Calculated properties

vdW-DF-cx run on WMoSe4 in P-3m1 finished: mean atomic volume = 20.5 A^3/atom
r2SCAN run on In4PAs2Sb in P3m1 (remark: without LO-TO splitting) finished: highest Γ-point phonon frequency = 305 cm-1
MACE-MPA-0 (machine-learned potential) run on ScNbO4 in Cmmm, +2.4% biaxial strain in the (010) plane, other dimensions held finished: elastic strain energy = 22.19 meV/atom, ⟨σ_∥⟩ (tension positive) = 11.40 GPa
PBEsol run on LiNa2H6 in P-62m finished: mean atomic volume = 9.7 A^3/atom